First-principles data

| formula | symmetry | system | theory | average DOS within approximately ±0.4 eV of the Fermi level [states/eV per atom] |
|---|---|---|---|---|
| CuTeSe | P213 | P substituting for Se, 25% P | PBEsol+SOC | 0.614 |